## BaCoC [Pnma]
DFT (r2SCAN) results
magnetic moment per atom: 0.00 Bohr magnetons per atom